Be2B2O5 in C2/c was studied in hybrid DFT (HSE06), where its computed electronic band gap equals 7.44 eV.

Within r²SCAN+U, sodium ferrite in P213 is found to have a computed electronic band gap of 3.02 eV.

BaPdAs in P-6m2 was studied in DFT (r2SCAN), where its computed electronic band gap equals 0.00 eV.

Within r²SCAN+U, BaCo2O3(CO3) in P1 is found to have a computed electronic band gap of 1.60 eV.